monoclinic CsSm(CO3)2 (No. 15), substitutional magnesium impurity at the samarium site | r2SCAN with HSE06 band edges (remark: further charges may be stable) | zero-phonon transition energy for electron capture by the q = 0 defect: 4.06 eV | Franck-Condon shift d_FC for capture of an electron by a center of charge 0: 1.31 eV | ⟨ħω⟩ (e⁻ capture, initial q = 0): 89 meV | configuration-coordinate crossing-point barrier for electron capture by the 0 charge state: 1.43 eV | emission peak energy for radiative electron capture in charge state 0: 2.75 eV | emission FWHM at room temperature for electron capture in charge state 0: 0.83 eV
cubic Sc6Rh7Al16 (No. 225), (100) surface plane, terminated by 4 Al, with 4 Al and Sc beneath | DFT-r2SCAN | vacuum work function: 3.86 eV
HoAu (Pm-3m), (110) surface, ending in HoAu over HoAu | DFT-r2SCAN | surface energy per unit area: 1.10 J/m^2
tetragonal KAgO (No. 139), substitutional nitrogen impurity at the oxygen site, growth conditions giving the lowest defect formation energy | r2SCAN with HSE06 band edges | defect formation energy ΔH_D,q (q = +3, E_F = E_V): 4.23 eV | defect formation energy ΔH_D,q (q = +2, E_F = E_V): 3.56 eV | defect formation energy ΔH_D,q (q = +1, E_F = E_V): 4.16 eV | defect formation energy ΔH_D,q (q = 0, E_F = E_V): 3.40 eV | defect formation energy ΔH_D,q (q = -1, E_F = E_V): 5.82 eV
tetragonal Ti2Pt2AlSb (No. 122), (001) surface plane, terminated by 2 Pt, with Ti2AlSb beneath, from the bulk band edges | DFT-HSE06 | E_vac − E_VBM: 5.27 eV
alpha-quartz silica (No. 154), substitutional aluminum impurity at the silicon site | DFT-HSE06 (remark: further charges may be stable) | acceptor ionization energy (0/-1): 1.36 eV | (0/-1) thermodynamic transition level below the conduction band edge: 6.45 eV
trigonal SrAs2O6 (No. 162), substitutional chlorine impurity at the oxygen site, growth conditions giving the lowest defect formation energy | r2SCAN with HSE06 band edges (remark: further charges may be stable) | defect formation energy ΔH_D,q (q = +1, E_F = E_V): -0.90 eV | defect formation energy ΔH_D,q (q = 0, E_F = E_V): 3.47 eV | defect formation energy ΔH_D,q (q = -1, E_F = E_V): 7.86 eV
orthorhombic Cs3HgBr5 (No. 62), (001) surface plane, Br-terminated, with Cs beneath, from the bulk band edges | r2SCAN+rVV10 | electron affinity: 3.32 eV
rhombohedral ordered CdSe0.25S0.75 (No. 160), sulfur on the cadmium site, on the 3a site, fractional coordinates 0, 0, 0.5 | DFT-HSE06 (remark: further charges may be stable) | (+1/0) thermodynamic transition level above the valence band edge: 0.45 eV | donor ionization energy (+1/0): 1.27 eV | acceptor ionization energy (0/-1): 1.55 eV | (0/-1) thermodynamic transition level below the conduction band edge: 0.17 eV
trigonal BaPt2O6 (No. 162), (10-12) surface plane, O-terminated, with Pt beneath | DFT-r2SCAN | azimuthally averaged tensile surface stress: 0.3 N/m
cubic perovskite lanthanum titanium trioxide | r2SCAN+U | La magnetic moment: 0.11 Bohr magnetons | Ti magnetic moment: 0.53 Bohr magnetons; vs expt.: LaTiO3 (orthorhombic, Pnma): ordered moment = 0.46 μB (for Ti)
gallium arsenide, complex of a substitutional copper impurity at the gallium site and a substitutional carbon impurity at the arsenic site | DFT-HSE06 | association energy for Fermi level in the middle of the gap (positive = bound): -0.73 eV | association energy for Fermi level at the conduction band minimum (positive = bound): -0.87 eV
tetragonal TiFe2Pt (No. 123), (100) surface plane, TiFe-terminated, with FePt beneath | DFT-r2SCAN | vacuum work function: 4.15 eV
orthorhombic ordered Sn0.875Ge0.125O2 (No. 71) | DFT-r2SCAN | enthalpy of formation: -1.84 eV atom⁻¹
monoclinic ordered Hf0.5Zr0.5O2 (No. 7), complex of a substitutional tantalum impurity at the hafnium site and a substitutional scandium impurity at the hafnium site, modeled as an ordered alloy | PBE0 (remark: some electrons of Sc_Hf–Ta_Hf(-4) may be the host's own; some electrons of Sc_Hf–Ta_Hf(-5) may be the host's own) | (-4/-5) thermodynamic transition level above the valence band edge: 5.97 eV
4H-SiC (P63mc), C on Si's site next to N on C's site | DFT-r2SCAN | association energy for (C_Si-N_C)[+1] formed from C_Si[0] + N_C[+1] (positive = bound): 0.18 eV